Calculated properties

When ordered PbSe0.4Te0.6 (100) [#71] (t_film = 8.9 Å) is calculated with DFT-LDA (remark: doubtful: it includes the strain energy of another functional's geometry), the surface energy γ is 0.4 J/m².
When SrTe2 [#62] is calculated with r2SCAN meta-GGA, the calculated widest band gap in the vicinity of the Fermi level is 0.751 eV and the calculated HOMO-LUMO gap is 0.751 eV.
When a F atom occupying a N lattice site (FN) in SiN2 [#205] (1 out of 16) is calculated with DFT (PBEsol), the ΔE_sub is 0.1 eV.
We ran HSE06 hybrid DFT on a Zn atom occupying a Sn lattice site (ZnSn) in NbNiSn [#194] (1 out of 12) and found that its DOS near E_F (about ±0.4 eV) is 0.415 states/eV per atom.
We ran HISS on a neutral Co vacancy (VCo) in Ta4FeCo [#97] (24 atoms per supercell) and found that its DOS near E_F (about ±0.4 eV) is 0.687 states/eV per atom.
We ran PBEsol+DMFT on Sc2MnFeCGe2 [#8] and found that its maximum PM-phase persistent d-shell moment is 0.766 μ_B, its largest equal-time local magnetic moment of any d shell is 2.059 μ_B and its quasiparticle mass renormalisation is 1.544.
When a Ni atom occupying a Ge lattice site (NiGe) in post-perovskite MgGeO3 (1 out of 6) is calculated with HSE06 hybrid DFT, the ΔE_sub is 3.0 eV.
We ran DFT (PBEsol) on Au3Cu13 [Amm2] and found that its DOS near E_F (about ±0.4 eV) is 0.296 states/eV per atom.
We ran r2SCAN meta-GGA on a neutral Ru-on-Zr antisite in Zr4Ru [I4/m] (25-atom cell) and found that its mean radial shift ⟨Δr⟩ of the defect's first neighbours (negative if inward) is -0.054 Å and its greatest distance moved by any host atom is 0.215 Å.
We ran r2SCAN+D3(BJ)+SOC on IrRh4Al5 (110) [#123] (t_film = 8.4 Å) and found that its vacuum work function is 4.9 eV.
When a Bi atom occupying a W lattice site (BiW) in hP12-WB2 (x_Bi = 25%) is calculated with WC, the DOS near E_F (about ±0.4 eV) is 0.239 states/eV per atom.
We ran DFT-LDA on ScCuOS (100) [#129] (t_film = 10.8 Å) (remark: doubtful: it includes the strain energy of another functional's geometry) and found that its surface energy γ is 0.9 J/m².
We ran HSE06 hybrid DFT on a neutral Si vacancy (VSi) (9-fold site) in Zr3Ru2Si4 [#12] (supercell size: 27 atoms, reference: pure elements) (remark: doubtful: it includes the strain energy of another functional's geometry) and found that its formation energy is 3.7 eV.
When Na2CdSTe (11-20) [#156] (t_film = 4.6 Å) is calculated with HSE06 hybrid DFT, the average nearest-neighbour interatomic distance is 2.611 Å, the height difference between the highest and lowest nuclei in the film is 3.333 Å and the smallest interatomic separation is 2.444 Å.
When TaNbPd (100) [#129] (t_film = 8.2 Å) is calculated with SCAN+rVV10 (remark: doubtful: it includes the strain energy of another functional's geometry), the surface energy γ is 2.9 J/m².
When a (110) film of TaNbWMo (about 9 Å thick, with Ru for the outermost Mo) is calculated with optPBE-vdW, the DOS near E_F (about ±0.2 eV) is 0.827 states/eV per atom.
We ran r2SCAN meta-GGA on ScGeTe (100) [#129] (t_film = 13.4 Å) and found that its average nearest-neighbour interatomic distance is 2.804 Å, its height difference between the highest and lowest nuclei in the film is 12.28 Å and its smallest interatomic separation is 2.534 Å.
We ran HSE06 hybrid DFT on Se substituting for Cl in Rb3LaCl6 [R-3] (1 in 18) and found that its calculated widest band gap in the vicinity of the Fermi level is 2.723 eV, its calculated HOMO-LUMO gap is 1.802 eV and its net spin magnetization integrated over the cell is 1 μ_B.
We ran r2SCAN+rVV10 on Cd2Sn4SeS5 [#38] and found that its V/N is 24 Å³/atom.
When YZn2Ge2 [#63] is calculated with DFT (PBEsol), the formation energy per atom is -0.4 eV/atom.
We ran HISS on Be2HgZnTe4 (11-20) [#156] (t_film = 4.2 Å) and found that its ionization potential (IP) is 6.5 eV.
When a Se atom occupying a Cl lattice site (SeCl) in N5S5Cl [#15] (1 out of 4) is calculated with HSE06+D3(BJ) (remark: doubtful: it includes the strain energy of another functional's geometry), the ΔE_sub is 2.6 eV.
When Sr3Mg2Au3Sn [Amm2] is calculated with vdW-DF2 (remark: doubtful: it includes the strain energy of another functional's geometry), the formation energy per atom is -0.8 eV/atom.
When La3SmN4 [#221] is calculated with HISS, the magnetic moment per atom is 0.6 μB per atom.